Computed values

compound; symmetry; system; method; result
ScRuSn5; P4/mmm; -; PET-OMat-S (machine-learned potential); V/N 23.4 Å³ per atom
trigonal SnHf2S5Se; P3m1; +3% biaxial strain in the (0001) plane; TASK; calculated E_g 1.55 eV
orthorhombic Ni3Rh2; Immm; +1.5% biaxial strain in the (001) plane; PBEsol; "lattice parameter a 2.640 Å; b-axis length 3.563 Å; cell length c 12.66 Å; mass density 10.65 g/cc; nearest-neighbor distance averaged over all atoms 2.507 Å; minimum first-shell coordination distance d_min of Ni 2.498 Å"
monoclinic Al6Ag3Ni2Co; Pm; -; MACE-MPA-0 (machine-learned potential); ΔH_f -0.29 eV atom⁻¹